Simulation summary

* YTaO4 (Pmn2_1), (100) face, 3.5-Å-thick slab: r2SCAN+rVV10 surface energy σ 0.92 J/m²
* Ca2CdAsSb (Cmc21), (100) surface, 6.6 Å film: HSEsol (remark: doubtful: it includes the strain energy of another functional's geometry) surface energy σ 0.86 J/m²
* CdHgZnTe3 (P3m1), (11-20) face, 9.0-Å-thick slab: DFT (r2SCAN) surface energy σ 0.20 J/m²
* Zr3Au (P4/mmm), (110) face, 4.5-Å-thick slab: hybrid DFT (HSE06) (remark: doubtful: it includes the strain energy of another functional's geometry) surface energy σ 1.60 J/m²
* SrCaAuAl (Amm2), (110) face, 9.4-Å-thick slab: DFT (PBEsol) surface energy σ 0.69 J/m²
* CaAg2SiSe4 (I222), (100) face, 14.1-Å-thick slab: r2SCAN+D3(BJ) (remark: doubtful: the cells may differ in a second way, such as a distortion that only some of them made, so their differences needn't come from the stated change) surface energy σ 0.38 J/m²
* Mg2Cd3Se2Te3 (Imm2), (100) face, 4.5-Å-thick slab: DFT (LDA) (remark: doubtful: it includes the strain energy of another functional's geometry) surface energy σ 0.40 J/m²
* CoAuIn3 (P3m1), (11-20) face, 9.0-Å-thick slab: BEEF-vdW (remark: doubtful: it includes the strain energy of another functional's geometry) surface energy σ 0.66 J/m²
* V2MoB4 (Immm), (100) face, 6.0-Å-thick slab: DFT (r2SCAN) surface energy σ 3.57 J/m²
* NbNiSi (Pnma), (100) face, 9.3-Å-thick slab: DFT (r2SCAN) surface energy σ 3.02 J/m²
* AmP (Fm-3m), (001) surface, 14.0 Å film: DFT (PBEsol) surface energy σ 0.92 J/m²
* Ru4CoAl5 (P4/mmm), (101) face, 11.6-Å-thick slab: DFT (PBEsol) surface energy σ 2.86 J/m²